Computed values

Formula, Symmetry, Case, Functional, Result
(100)-oriented Zr4CP4 surface, I4/mmm, 4.6-Å-thick slab, DFT (PBEsol), nearest-neighbor distance averaged over all atoms 2.350 Å; film thickness measured between the outermost atomic centers 2.763 Å; min. internuclear distance 1.990 Å
(11-20)-oriented MgHgSeTe surface, P3m1, 4.4-Å-thick slab, HSEsol, E_vac − E_CBM 3.5 eV
Si3C2, R-3m, "N substituting for C (site 2 of 2), 1 in 16", SCAN, average DOS within approximately ±0.4 eV of the Fermi level 0.159 states/eV per atom
Nb2P2SeS, C2, -, SevenNet-0 (machine-learned potential), cell volume per atom 18 Å³/atom